Computed values

rev-vdW-DF2 predicts that an ordered monolayer of the amine C12H27N (R-NH2 → RNH2*, R = dodecyl) on bare monoclinic WO3(001) (1.84 molecules per nm², 1 per cell) (remark: this kind of calculation missed its lab check) has a film thickness from the topmost atom of the uncoated substrate to the topmost atom of the monolayer, ignoring hydrogen of 5.5 Å.

LAK on r2SCAN geometries predicts that Ge (Fd-3m) with Te on 0.781% of the Ge sites (3.4×10²⁰ cm⁻³) (periodic array of neutral dopants, at the undoped r2SCAN lattice, no spin-orbit coupling, conduction band edge taken at L) (remark: not checked against measurements; its carriers are neither clearly free nor bound) has a Γ-valley energy relative to the conduction band minimum in the undoped host of 0.032 eV, a conduction valley shift (EΓ − Ec)_doped − (EΓ − Ec)_undoped of 0.016 eV, an energy of the conduction-band valley 0.81 of the way from the zone centre to X in the undoped crystal, measured from the conduction-band edge of 0.300 eV and a doping-induced shift of the conduction band valley at 0.81 of the way from Γ to X relative to the band edge of -0.056 eV.

rev-vdW-DF2 predicts that the step in which adsorbed CH₃CH(CH₃)NC and adsorbed O react to give adsorbed CH₃CH(CH₂)NC and adsorbed OH on Ni(111) (remark: this method missed its lab check) has an activation barrier from reactants adsorbed at infinite separation of 1.58 eV.

r²SCAN gives a Zn atom (neighbours O at 1.92, 1.95, 1.96 and 2.03 Å; nearest metal Zn at 2.87 Å; 4.13 Å from the defect) at an O vacancy (charge +1; the missing O was bonded to 1 In and 2 Zn; nearest metals Zn at 1.5 Å, In at 2.0 Å, Zn at 2.6 Å, Zn at 3.3 Å and Zn at 3.4 Å) in amorphous In-Ga-Zn oxide (In:Ga:Zn = 2:1:3) (remark: not checked against measurements; a learned potential made the glass; it may ionize in a larger cell; the isotropic part lacks core polarization; this form is never the stable one in HSE06) a ⁶⁷Zn isotropic hf coupling of 28.9 MHz, a principal value of A(⁶⁷Zn) with the smallest magnitude of 26.7 MHz, a principal ⁶⁷Zn hyperfine coupling constant of intermediate magnitude of 27.8 MHz and a principal ⁶⁷Zn hyperfine coupling constant of largest magnitude of 32.2 MHz.